{"formula": "hydroxylated α-cristobalite SiO2(101) (single silanols, 4.9 OH/nm²)", "case": "band of the Si-O stretch of OH bonded to Hf and Si (mixed with the torsion of OH bonded to Si; 2 modes per cell) at the reacting site before the step Hf-O-H* + InMe3 → Hf-O-InMe2* + CH4 (earlier: HfCl4 binds at O-H and loses Cl as HCl, then H2O replaces the grafted group's Cl with OH, releasing HCl (three times)), 1.6 nm² per periodic cell", "xc": "PBEsol", "remark": "not checked against measurements", "out-of-plane IR intensity per cell [km/mol]": 55}
{"formula": "cubic ruthenium monosilicide (RuSi)", "sg": "Pm-3m, cubic", "case": "vacancy-assisted Ag migration, Si sublattice, paired with V_Si, rich limits at the elemental references or the onset of spontaneous vacancy formation, other compounds not considered", "xc": "PBEsol on r²SCAN geometries", "remark": "the same calculation in r2SCAN missed its lab check; may not be converged with the cell's size; diffusion in real samples may be far faster", "activation energy for diffusion including vacancy formation in the ruthenium-rich limit [eV]": 2.71, "activation energy for diffusion including vacancy formation in the silicon-rich limit [eV]": 3.63}
{"formula": "wurtzite aluminum nitride", "case": "Hf–vacancy complex (Hf_{Al}–Vac_{N}), μ_tot(q = +1) = 1 μB, μ_tot(q = 0) = 2 μB", "xc": "HSE06", "remark": "from an extrapolated curve; such barriers missed their lab check, and real ones can be far lower", "height of the crossing point above the initial-state minimum in the configuration coordinate diagram, hole capture at q = 0 [eV]": 2.46}
{"formula": "gas-phase dissociation NbF5(OMe2) → NbF5 + Me2O", "xc": "B2GP-PLYP-D3(BJ)//ωB97X-D3(BJ)", "remark": "not checked against measurements", "BDE at 0 K [eV]": 1.06}
{"formula": "cubic carbon (C)", "sg": "Fd-3m, cubic", "case": "Sn-vacancy complex (Sn_{C}–Vac_{C}), charge +1, spin 1/2, about C2h symmetry, nucleus: C with 4 C at 1.52 to 1.55 Å, 2.41 Å from the atom with the most spin, mean of 4 alike", "xc": "r²SCAN on HSE06 geometries", "remark": "in a test radical the isotropic part was over 25% off the all-electron value", "¹³C isotropic hyperfine parameter a_iso [MHz]": 10.2, "dipolar ¹³C hyperfine coupling constant T (A∥ = a_iso + 2T) [MHz]": 2.60}
{"formula": "InSb:Si (F-43m, N_Si = 9.0×10²⁰ cm⁻³, 6.25% of In sites)", "case": "periodic doping, neutral charge state, lattice vectors held at pristine r2SCAN+rVV10 values, SOC off", "xc": "HSE06 on r²SCAN geometries", "remark": "not checked against measurements", "ΔEV on doping (host-core aligned) [eV]": -0.091, "spectral weight retained by the valence band edge [%]": 96, "Si share of the VB edge [%]": 0.5, "CBM energy of the doped crystal relative to the pristine CBM, after alignment at the host cores [eV]": -0.294, "CBM spectral weight [%]": 92, "atom-projected weight of Si at the conduction band edge EC [%]": 4.2}
{"formula": "titanium on Ni sites in the NiAl(110) / Ta-terminated WC-type TaN(0001) coincidence interface", "case": "solute at the most open of the Ni sites, 1.51 nm² of interface per solute, matching 13:20 surface unit cells, rotated 16.1°, TaN at 1.5% and -0.6% strain", "xc": "r2SCAN", "remark": "not checked against measurements; an idealized interface, with no sites tried inside the TaN", "E_seg relative to a substitutional site in bulk NiAl (negative if bound) [eV]": -0.99}
{"formula": "the reaction RhCl(CO)2* → Rh(CO)2* + Cl* on Si-terminated MnP-type RhSi(011) (axes b < a < c) precovered with 20.2 Rh per nm²", "case": "1.58 nm² cell", "xc": "harmonic transition-state theory on RPBE//rev-vdW-DF2", "remark": "the surface itself rearranges; may be too fast, as any rise to the separated fragments isn't counted", "log10 of the reactive sticking coefficient at 300 °C": 0.0}
{"formula": "cyclo[CH2CHCHCHCHCH]* → C6H6* + H* on Rh(100)", "xc": "rev-vdW-DF2", "remark": "not checked against measurements", "reaction energy with each species adsorbed separately [eV]": -0.82}
{"formula": "otherwise clean Ge(111)-2×2 with adatoms", "case": "reaction CH3* + H* → CH4(g) (recombinative desorption) at an adatom and the nearest rest atom (Ge-CH3 and Ge-H), 1.66 nm² cell", "xc": "transition-state theory on rev-vdW-DF2//r²SCAN+rVV10", "remark": "r2SCAN+rVV10 missed its lab check on barriers", "log10(k/s⁻¹) at 300 °C": -3.7, "log10(k/s⁻¹) at 400 °C": -1.2, "log10(k/s⁻¹) at 500 °C": 0.7}
{"formula": "clean Mo(110) surface", "case": "I atom (bonded to 3 Mo of the surface; one of 4 alike) of reacted SiI4 (split into Si (on Mo) and 4 × I (on Mo)), adsorbate coverage of 0.89 per nm²", "xc": "PBEsol ΔSCF on r²SCAN+rVV10 geometries", "remark": "its lab check passed, but had no case like this; other products may be lower", "I 3d5/2 binding energy (referenced to the Fermi level, calibrated to one measured line) [eV]": 620.12}
{"formula": "bare θ-TaN(0001), ending in Ta", "case": "surface Ta atom (bonded to 3 N, and to F and Mo of the adsorbate; 0.1 Å above the adsorbate-free surface's top heavy atom) beside reacted MoF6 (split into F4Mo (on Ta) and 2 × F (on Ta)), adsorbate coverage of 1.12 per nm²", "xc": "RPBE ΔSCF on r²SCAN+rVV10 geometries", "remark": "its lab check passed, but had no case like this; the surface is metastable, as it has a lower form; its calibration, in a metal, may not carry over; other products may be lower", "Ta 4f7/2 binding energy (referenced to the Fermi level, calibrated to one measured line) [eV]": 22.87}